Simulation summary

MgO16P4Sn2Sr2Zn2 (P1) was studied in DFT-r2SCAN, where its energy of formation equals -2.38 eV per atom.

CaCuDySe3 (Cmcm) was studied in DFT-r2SCAN, where its energy of formation equals -1.74 eV per atom.